DFT results

compound  symmetry  system  functional  net spin on all the B atoms [electrons]  net spin on all the N atoms [electrons]  net spin on all the Si atoms [electrons]
cubic BN  F-43m  (Si(B)–Si(B)) defect complex, net charge +1, spin state S = 1/2, defect symmetry ~C2v  DD-PBE0 on HSE06 geometries  0.24  0.34  0.43